{"formula": "Y₂Te₂S", "case": "freestanding sheet", "xc": "HSE06@PBE", "electron affinity χ [eV]": 4.59}
{"formula": "Bi₂Al₃V₃Sb", "sg": "C2", "xc": "AM05", "magnetization M [μB/atom]": 0.14}
{"formula": "ZrS₂", "case": "Bi_S defect in a sheet, 1 in 24", "xc": "PBEsol", "remark": "doubtful", "work function Φ [eV]": 5.52}
{"formula": "CuPt-ordered AlInP₂", "case": "neutral P_In defect, 28-atom cell, from the pure elements", "xc": "revTPSS", "remark": "doubtful: it includes the strain energy of another functional's geometry", "E_form [eV]": 1.65}
{"formula": "SnTaSe₄", "sg": "P3̄m1", "case": "Zr_Ta defect, 1 in 4", "xc": "PBE+D3(BJ)", "remark": "doubtful", "substitution energy [eV]": -1.93}
{"formula": "AuRb", "sg": "Pm3̄m", "case": "Ba_Rb defect, 3.7% Ba", "xc": "PBEsol", "computed energy separation between the highest filled and lowest empty states [eV]": 0.000}
{"formula": "Cd3ZnSe4", "sg": "P3m1", "xc": "PBE", "unit cell dimension a [angstrom]": 4.297, "unit-cell edge length c [angstrom]": 14.14}
{"formula": "Ti2GeSi3", "sg": "C2", "case": "neutral Si-on-Ti antisite (next to 3 Ge and 7 Si), 36-atom cell", "xc": "PBE", "density of states within about 0.4 eV of the Fermi energy [states/eV per atom]": 0.412}
{"formula": "InZnSiN3", "sg": "Cc", "xc": "revPBE", "cell volume per atom [Å³/atom]": 12.4}
{"formula": "tetragonal BaFe2As2", "sg": "I4/mmm", "case": "(101) surface, 3.8 Å film", "xc": "PBEsol", "remark": "doubtful: it includes the strain energy of another functional's geometry", "surface energy σ [J m⁻²]": 1.22}
{"formula": "face-centered cubic Ru(111) surface", "case": "4.4 Å film", "xc": "PBE", "density of states within about 0.2 eV of the Fermi energy [states/eV per atom]": 1.390}
{"formula": "Cu₆Ni(100) surface", "sg": "C2/m", "case": "8.4 Å film", "xc": "r2SCAN", "computed E_gap [eV]": 0.00}
{"formula": "rock-salt SrO", "sg": "Fm-3m", "case": "(110) surface, 7.2 Å film", "xc": "LDA", "ionization potential [eV]": 3.54}
{"formula": "AgP₂BiSe₆", "sg": "P2₁", "xc": "PBE", "mass density [g cm⁻³]": 4.812, "mean nearest-neighbour distance [angstrom]": 2.316, "unit cell dimension a [angstrom]": 7.144, "cell parameter along the b axis [angstrom]": 7.834, "unit-cell edge length c [angstrom]": 10.52, "conventional-cell β [°]": 91.15}
{"formula": "W₂SSe₃", "sg": "P2/m", "case": "freestanding sheet, 2 layers", "xc": "HSE06@PBE", "ionization potential [eV]": 5.42}
{"formula": "ZnMgO₂(101̄0) surface", "sg": "R3̄m", "case": "5.3 Å film", "xc": "HSE06@PBE", "electron affinity χ [eV]": 3.59}